First-principles data

Calculations on a C atom (in a molecule with no bond to the surface; bonded to 2 H and 2 C; one of 2 alike) of intact adsorbed (benzene)(1,3-cyclohexadiene)ruthenium on low-cristobalite SiO2 (101) facet terminated by single silanols at 4.9/nm² (surface coverage 0.61 nm⁻²) with r2SCAN on r2SCAN+rVV10 geometries yield a Q_Bader of C (ground state) of 0.05 e, a Bader charge on core-ionised C, counting the hole's positive charge of -1.07 e and a gain in QTAIM electron population of the adsorbate due to the core hole (exaggerates the charge transfer) of 0.05. Calculations on a C atom (bonded to 3 H and N; C-N 1.46 Å) of intact adsorbed Hf(NMe2)4 on bare (-111) surface of monoclinic HfO2 (surface coverage 0.76 nm⁻²) with r2SCAN on r2SCAN+rVV10 geometries yield a Q_Bader of C (ground state) of 0.30 e, a Bader charge on core-ionised C, counting the hole's positive charge of -0.79 e and a gain in QTAIM electron population of the adsorbate due to the core hole (exaggerates the charge transfer) of 0.16. Calculations on a C atom (bonded to O and 2 C, and to Mo of the surface; C-O 1.46 Å, C-C 1.47 to 1.50 Å, C-surface Mo 2.16 Å) of intact adsorbed hexafluoroacetylacetone (enol) on bare Mo(110) slab (surface coverage 0.89 nm⁻²) with r2SCAN on r2SCAN+rVV10 geometries yield a Q_Bader of C (ground state) of 0.21 e, a Bader charge on core-ionised C, counting the hole's positive charge of -0.62 e and a gain in QTAIM electron population of the adsorbate due to the core hole (exaggerates the charge transfer) of 0.78. With r2SCAN on r2SCAN+rVV10 geometries, we obtain for a C atom (in C6H19N2Si, which has no bond to the surface; bonded to 3 H and N; C-N 1.49 Å; one of 3 alike) of reacted SiMe2(NMe2)2 (turned into C6H19N2Si (with H from the slab, with no bond to the surface)) on Ru(0001), with a full layer of H in fcc hollows (coverage 0.99 per nm²) (remark: other products may be lower; the hole is probably overscreened in this small cell; a charge-transfer final state, so the main line may lie higher) a Bader charge on core-ionised C, counting the hole's positive charge of -0.83 e and a gain in QTAIM electron population of the adsorbate due to the core hole (exaggerates the charge transfer) of 0.47. With r2SCAN on r2SCAN+rVV10 geometries, we obtain for a C atom (in CHO2; bonded to H and 2 O) of reacted HCOOH (split into CHO2 (on Al) and H (on O)) on clean (0001)-oriented α-Al2O3 surface (surface coverage 0.73 nm⁻²) (remark: other products may be lower; less sure, as electrons probably drifted into a level that the hole pulls down) a Bader charge on core-ionised C, counting the hole's positive charge of 0.51 e and a gain in QTAIM electron population of the adsorbate due to the core hole (exaggerates the charge transfer) of 0.28. Calculations on a C atom (in C4H10AlO; bonded to 3 H and C; one of 2 alike) of reacted AlMe2(OiPr) (split into C4H10AlO (on Al and Ru) and CH3 (on Ru)) on bare RuAl(110) (coverage 1.00 per nm²) with r2SCAN on r2SCAN+rVV10 geometries (remark: other products may be lower) yield a Q_Bader of C (ground state) of 0.04 e, a Bader charge on core-ionised C, counting the hole's positive charge of -1.12 e and a gain in QTAIM electron population of the adsorbate due to the core hole (exaggerates the charge transfer) of 0.47. Calculations on a C atom (bonded to 3 F and C; one of 2 alike) of intact adsorbed hexafluoroacetylacetone (enol) on bare Si(100) in the p(2×2) buckled-dimer reconstruction (surface coverage 0.85 nm⁻²) with r2SCAN on r2SCAN+rVV10 geometries (remark: less sure, as electrons probably drifted into a level that the hole pulls down) yield a Bader charge on core-ionised C, counting the hole's positive charge of 0.86 e and a gain in QTAIM electron population of the adsorbate due to the core hole (exaggerates the charge transfer) of 0.18. With r2SCAN on r2SCAN+rVV10 geometries, we obtain for a C atom (in CH2O; bonded to 2 H and O, and to N of the surface) of reacted HCHO (turned into CH4NO (with NH2 from the slab, on Si)) on β-Si3N4(0001) surface with 6.0 NH2 and 6.0 NH groups per nm² (surface coverage 0.67 nm⁻²) (remark: other products may be lower) a Q_Bader of C (ground state) of 0.95 e, a Bader charge on core-ionised C, counting the hole's positive charge of -0.21 e and a gain in QTAIM electron population of the adsorbate due to the core hole (exaggerates the charge transfer) of 0.75.